Computed values

RPA@r2SCAN run on TaCoPtZn (I-4m2) finished: energy of formation = -0.40 eV per atom
r2SCAN run on Mg2BeBN3 (P63/mmc) finished: energy of formation = -0.98 eV per atom